Simulation summary

[Ti(C2O4)2(H2O)3] in aqueous solution, pentagonal bipyramidal, singlet, ligand bound by 4 carboxyl O; ligand, in any protonation state: oxalate by B3LYP-D4/C-PCM with no outer waters → shortest Ti–ligand bond distance among the carboxyl O donors 1.907 Å, largest distance from Ti to a coordinated carboxyl O atom 2.045 Å, shortest Ti–O(aqua) bond length 2.087 Å, maximum Ti–O(water) bond length 2.153 Å